Computed values

CrPt9Ag2 (P4/mmm, No. 123) by MS1 -> density of states within about 0.4 eV of the Fermi level 0.887 states/eV per atom, spin polarisation near the Fermi level 9.59 %, largest spin moment on one atom 2.698 μB
FeSi4O4 (Cmmm, No. 65) by v2-sregTM -> density of states within about 0.4 eV of the Fermi level 0.209 states/eV per atom, spin polarisation near the Fermi level -32.68 %, largest spin moment on one atom 2.070 μB
Ba2BiVN4 (P4mm, No. 99) by r2SCAN meta-GGA -> density of states within about 0.2 eV of the Fermi level 0.156 states/eV per atom
TiMoNi2Al4 (Pmm2, No. 25) by PET-OMat-S (machine-learned potential) (remark: without LO-TO splitting) -> highest zone-center phonon 383 cm⁻¹